First-principles data

When the barium carbide Ba2C3 in Cmce is calculated with r2SCAN, the total magnetic moment per atom is 0.0 Bohr magnetons per atom.

When HfAuGa in Pnma is calculated with r2SCAN, the total magnetic moment per atom is 0.0 Bohr magnetons per atom.

We ran r2SCAN+rVV10 on Sc3AsSe6 in P63/mcm and found that its total magnetic moment per atom is 0.0 Bohr magnetons per atom.

We ran r2SCAN on the palladium indium telluride Pd14InTe in P4/mmm and found that its total magnetic moment per atom is 0.0 Bohr magnetons per atom.

We ran r2SCAN+rVV10 on scandium thiophosphate in C2/m and found that its total magnetic moment per atom is 0.0 Bohr magnetons per atom.

We ran r2SCAN on the Hf-Fe-Be compound Hf2Fe2Be15 in R-3m and found that its total magnetic moment per atom is 0.0 Bohr magnetons per atom.

We ran r2SCAN+rVV10 on the indium carbide InC2 in C2/m and found that its total magnetic moment per atom is 0.0 Bohr magnetons per atom.

When NiCoAlO4 in I-42d is calculated with r2SCAN, the total magnetic moment per atom is 0.0 Bohr magnetons per atom.

When the lithium cobalt oxide Li2CoO2 in I4_1/acd is calculated with r2SCAN+U, the total magnetic moment per atom is 0.0 Bohr magnetons per atom.

We ran r2SCAN on the Hf-Zr-Mo-Mn compound Hf2Zr2Mo3Mn5 in R-3m and found that its total magnetic moment per atom is 0.0 Bohr magnetons per atom.

We ran r2SCAN on the gadolinium scandium oxide GdSc3O6 in Pcca and found that its total magnetic moment per atom is 0.0 Bohr magnetons per atom.

When Bi4As2Te3 in P-3m1 is calculated with r2SCAN+D4, the total magnetic moment per atom is 0.0 Bohr magnetons per atom.

When Ti2P in Pnnm is calculated with r2SCAN, the total magnetic moment per atom is 0.0 Bohr magnetons per atom.

When MnScTiO5 in P21 is calculated with r2SCAN+U, the total magnetic moment per atom is 0.0 Bohr magnetons per atom.

We ran r2SCAN+rVV10 on the silver bismuth ruthenium oxide AgBiRuO4 in P2_1 and found that its total magnetic moment per atom is 0.0 Bohr magnetons per atom.

We ran r2SCAN on VRh2Pt in P4/mmm and found that its total magnetic moment per atom is 0.0 Bohr magnetons per atom.

When the beryllium manganese fluoride BeMnF6 in Imm2 is calculated with r2SCAN+U, the total magnetic moment per atom is 0.0 Bohr magnetons per atom.

We ran r2SCAN+rVV10 on the niobium palladium sulfide NbPdS3 in C2/m and found that its total magnetic moment per atom is 0.0 Bohr magnetons per atom.

We ran LDA on the hafnium niobium manganese germanide HfNb3Mn4Ge4 in P-62m (remark: the magnetic order is undecided) and found that its total magnetic moment per atom is 0.0 Bohr magnetons per atom.

We ran r2SCAN on the Fe-Rh-Pt compound Fe4Rh3Pt in I4/mmm and found that its total magnetic moment per atom is 0.0 Bohr magnetons per atom.

When the indium aluminum oxide In5Al7O18 in P222_1 is calculated with HSE06, the total magnetic moment per atom is 0.0 Bohr magnetons per atom.

When the magnesium scandium aluminum nitride Mg3ScAlN4 in P6_3mc is calculated with r2SCAN, the total magnetic moment per atom is 0.0 Bohr magnetons per atom.

We ran r2SCAN+rVV10 on andalusite (Al2SiO5) and found that its total magnetic moment per atom is 0.0 Bohr magnetons per atom.

When CuHgO2 in I41/a is calculated with r2SCAN+U, the total magnetic moment per atom is 0.0 Bohr magnetons per atom.

When the yttrium gallium molybdenum oxide YGaMoO6 in Pc is calculated with r2SCAN, the total magnetic moment per atom is 0.0 Bohr magnetons per atom.

When the rubidium titanium iridium oxide Rb2TiIr3O12 in R-3m is calculated with r2SCAN, the total magnetic moment per atom is 0.0 Bohr magnetons per atom.

We ran r2SCAN+rVV10 on Si2S5 in P-1 and found that its total magnetic moment per atom is 0.0 Bohr magnetons per atom.

We ran r2SCAN on the barium nickel aluminum silicide BaNiAlSi2 in Imm2 and found that its total magnetic moment per atom is 0.0 Bohr magnetons per atom.

We ran r2SCAN on NdCoGe in P4/nmm (remark: 4f moments left out) and found that its total magnetic moment per atom is 0.0 Bohr magnetons per atom.

We ran r2SCAN on the lanthanum scandium germanide LaSc2Ge3 in Cmcm and found that its total magnetic moment per atom is 0.0 Bohr magnetons per atom.

When the barium strontium hafnium nitride BaSrHf2N4 in Pbca is calculated with r2SCAN, the total magnetic moment per atom is 0.0 Bohr magnetons per atom.

When the yttrium chromium sulfide Y2Cr3S12 in P-1 is calculated with r2SCAN, the total magnetic moment per atom is 0.0 Bohr magnetons per atom.